DFT results

Q: What does r2SCAN give for antimony at the Σ13 (431)[-111] symmetric tilt boundary of body-centered cubic Mo (one solute atom per 1.01 nm²) (remark: this method missed its lab check)?
A: The solute segregation energy to the lowest-energy site from a substitutional site in bulk Mo (negative if bound) is -0.77 eV.